DFT results

We ran LAK on r2SCAN geometries on an O atom (bonded to 1 In, 1 Ga and 2 Zn; 2.65 Å from the defect) at an O vacancy (charge 0; the missing O was bonded to 2 In, 1 Ga and 1 Zn; nearest metals Ga at 2.0 Å, Zn at 2.5 Å, In at 2.6 Å, In at 2.9 Å and Zn at 3.3 Å) in a-InGaZnO4 (low density, 4.75 g/cc) (remark: such values missed their lab check; a learned potential made the glass) and found that its ¹⁷O NMR quadrupolar coupling parameter C_Q is -2.21 MHz.
We ran HSE06 on r2SCAN geometries on an O atom (bonded to 2 In and 1 Ga; 2.82 Å from the defect) at an O vacancy holding two H (charge 0; as two H on metals; the missing O was bonded to 2 In and 1 Ga; nearest metals Ga at 1.9 Å, In at 2.1 Å, In at 2.2 Å, Ga at 3.6 Å and In at 3.7 Å) in amorphous ternary oxide containing indium and gallium in a mole ratio of 1 to 1 (remark: such values missed their lab check; a learned potential made the glass) and found that its ¹⁷O NMR quadrupolar coupling parameter C_Q is 4.96 MHz.
We ran LAK on r2SCAN geometries on an O atom (bonded to 1 In and 2 Ga; 2.86 Å from the defect) at an O vacancy holding two H (charge +2; as one H on metal and a hydroxyl; the missing O was bonded to 2 In, 1 Ga and 1 Zn; nearest metals In at 2.0 Å, In at 2.2 Å, Ga at 2.2 Å, Zn at 2.9 Å and Ga at 3.4 Å) in amorphous InGaZnO_x (In/Ga/Zn molar ratio 3/1/2) (remark: such values missed their lab check; a learned potential made the glass) and found that its ¹⁷O NMR quadrupolar coupling parameter C_Q is 4.30 MHz.
When an O atom (bonded to 1 In and 2 Ga at 1.88 to 2.11 Å) in amorphous In-Ga-Zn oxide (In:Ga:Zn = 1:4:1) (defect-free, quenched sample 2) is calculated with r2SCAN (remark: such values missed their lab check; a learned potential made the glass), the ¹⁷O NMR quadrupolar coupling parameter C_Q is 5.05 MHz and the EFG asymmetry parameter η is 0.34.
We ran HSE06 on r2SCAN geometries on an O atom (bonded to 2 In and 1 Ga; 3.08 Å from the defect) at an O vacancy (charge +2; the missing O was bonded to 1 In and 2 Ga; nearest metals In at 1.8 Å, Ga at 1.9 Å, Ga at 2.2 Å, Ga at 3.5 Å and Zn at 3.7 Å) in amorphous InGaZnO_x (In/Ga/Zn molar ratio 1/2/1) (remark: such values missed their lab check; a learned potential made the glass; includes a lasting rearrangement of the glass) and found that its ¹⁷O NMR quadrupolar coupling parameter C_Q is 3.73 MHz.
We ran r2SCAN on an O atom (bonded to 2 In and 1 Ga; 2.87 Å from the defect) at an O vacancy holding one H (charge +1; as H on metal; the missing O was bonded to 3 In; nearest metals In at 2.0 Å, In at 2.2 Å, In at 2.2 Å, Ga at 3.0 Å and Zn at 3.1 Å) in amorphous InGaZnO_x (In/Ga/Zn molar ratio 4/2/3) (remark: such values missed their lab check; a learned potential made the glass) and found that its ¹⁷O NMR quadrupolar coupling parameter C_Q is 4.54 MHz and its EFG asymmetry parameter η is 0.73.
When an O atom (bonded to 3 Ga; 2.95 Å from the defect) at interstitial H (charge -1; as a hydroxyl; nearest metals Ga at 2.5 Å, Ga at 2.6 Å, Ga at 2.6 Å, Ga at 2.7 Å and Ga at 2.8 Å) in amorphous ternary oxide containing gallium and zinc in a mole ratio of 5 to 1 is calculated with r2SCAN (remark: such values missed their lab check; a learned potential made the glass; metals trap two of the electrons, and in HSE06 such forms are almost never as stable as charge +1), the ¹⁷O NMR quadrupolar coupling parameter C_Q is 5.45 MHz and the EFG asymmetry parameter η is 0.58.
When an O atom (of a hydroxyl; neighbours Ga at 1.92 Å (which has 4 O), Ga at 2.06 Å (5 O); H at 0.981 Å; 0.98 Å from the defect) at interstitial H (charge -1; as a hydroxyl; nearest metals Ga at 2.4 Å, Ga at 2.5 Å, Ga at 2.5 Å, Ga at 2.6 Å and Ga at 2.9 Å) in amorphous Ga2O3 is calculated with LAK on r2SCAN geometries (remark: such values missed their lab check; a learned potential made the glass; metals trap two of the electrons, and in HSE06 such forms are almost never as stable as charge +1), the ¹⁷O NMR quadrupolar coupling parameter C_Q is 6.23 MHz and the EFG asymmetry parameter η is 0.86.
We ran LAK on r2SCAN geometries on an O atom (bonded to 3 In and 1 Ga; to 2 In and 1 Ga without the defect; 2.69 Å from the defect) at an O vacancy holding two H (charge 0; as two H on metals; the missing O was bonded to 4 In; nearest metals In at 1.9 Å, In at 2.4 Å, In at 2.6 Å, In at 3.5 Å and In at 3.6 Å) in amorphous InGaZnO_x (In/Ga/Zn molar ratio 2/1/1) (remark: such values missed their lab check; a learned potential made the glass; includes a lasting rearrangement of the glass; the sign means little, as η is near 1) and found that its ¹⁷O NMR quadrupolar coupling parameter C_Q is 1.66 MHz.
We ran r2SCAN on an O atom (bonded to 1 In and 2 Ga; 2.82 Å from the defect) at interstitial H (charge -1; as H on metal; nearest metals Zn at 1.8 Å, In at 1.9 Å, Ga at 2.7 Å, In at 3.2 Å and Ga at 3.2 Å) in amorphous InGaZnO_x (In/Ga/Zn molar ratio 1/3/2) (remark: such values missed their lab check; a learned potential made the glass; usually not the lowest form at this charge) and found that its ¹⁷O NMR quadrupolar coupling parameter C_Q is -5.26 MHz and its EFG asymmetry parameter η is 0.66.